Simulation summary

formula  case  theory  remark  mean ICOHP of the intact back bonds to Ni before the modification (lifted surface Al bonded to 3 N of the added atoms) [eV]
clean NiAl(110) surface after uptake of 17.3 N atoms/nm²  0.92 nm² surface cell  r²SCAN+rVV10  a rebuilt layer, which a real surface needn't reach; from a provisional projection; r2SCAN+rVV10's magnetism here may be an artefact  -1.51